Calculated properties

Q: What does r²SCAN+rVV10 give for the removal of one surface atom as CO2(g) on diamond(100)-(2×1), with one H on each dimer atom, after adsorbing 7.9 O per nm² (1.01 nm² cell) (remark: not checked against measurements; an upper bound)?
A: The removal energy (at the easiest site found, with any ligands taken from the surface) is 2.44 eV.

Q: What does DFT-r2SCAN give for an O atom (bonded to 3 In; 3.19 Å from the defect) at interstitial H (charge +1; as a hydroxyl; nearest metals Ga at 2.5 Å, In at 2.6 Å, Ga at 2.6 Å, In at 2.7 Å and In at 2.8 Å) in In-Ga-Zn oxide (amorphous, 3:2:1 metal atomic ratio) (remark: such values missed their lab check; a learned potential made the glass)?
A: The quadrupole coupling C_Q of ¹⁷O is 4.96 MHz and the field-gradient asymmetry η is 0.35.

Q: What does harmonic transition-state theory on RPBE//rev-vdW-DF2 give for the step in which adsorbed Hf(NH)I₂ and adsorbed H react to give adsorbed Hf(NH)I and adsorbed HI on Hf/N-terminated HfN(100) (remark: a lower minimum lies just before the saddle; the saddle is mainly another motion than the bond's breaking; a reactant or product has no intact minimum)?
A: The log10 of the forward rate constant in s⁻¹ (200 °C, per site at unit coverages) is -18.1, the log10 of the forward rate constant in s⁻¹ (300 °C, per site at unit coverages) is -12.5 and the log10 of the forward rate constant in s⁻¹ (400 °C, per site at unit coverages) is -8.5.

Q: What does RPBE//rev-vdW-DF2 give for the reaction Al(N(CH3)3)* → Al* + N(CH3)3* on Al-terminated D023-ZrAl3(110) (remark: this method puts whole depositions too far uphill)?
A: The reaction energy (each species adsorbed separately) is -0.18 eV.

Task: estimate the r²SCAN on HSE06 geometries result for a pair made of a substitutional yttrium impurity at the aluminum site and a substitutional zinc impurity at the aluminum site in alpha-alumina (charge 0, spin 1/2, about C1 symmetry, nucleus: Zn with 5 O at 1.90 to 2.24 Å, part of the defect, 2.42 Å from the atom with the most spin) (remark: the isotropic part lacks core polarization).
Answer: isotropic ⁶⁷Zn hyperfine coupling a -14.7 MHz and axial ⁶⁷Zn hyperfine coupling b (A∥ = a + 2b) -4.45 MHz

Q: What does DFT-HSE06 give for a substitutional nickel impurity at the cadmium site in zinc-blende cadmium telluride (space group F-43m) (with the pure elements as reservoirs) (remark: a hybrid suits this metal reservoir poorly; not checked against measurements)?
A: The formation energy with Fermi level in mid gap is 0.80 eV, the most stable charge with Fermi level in mid gap is 0.00 e, the formation energy with Fermi level at valence band top (charge 0) is 0.80 eV and the formation energy with Fermi level at valence band top (charge -1) is 1.85 eV.

Q: What does r²SCAN on PBEsol geometries give for substitutional Ta on the Pt site at the 1/2⟨110⟩ 60° dislocation in cubic platinum (space group Fm-3m) (Burgers vector 1/2⟨110⟩, line along ⟨110⟩, glide plane (111), one defect per 8.3 Å of line) (remark: this method missed its lab check in other metals)?
A: The binding energy to the dislocation (positive if they attract) is 0.08 eV.

Task: estimate the HISS result for amorphous indium gallium zinc oxide (In:Ga:Zn = 5:1:3 in atomic ratio) with interstitial chlorine (mean over sites) (remark: a learned potential made the glass; not checked against measurements; a lower hop is often missed; one hop doesn't show how mobile it is).
Answer: lowest single-hop barrier (charge -1, Cl moves to another place) 1.77 eV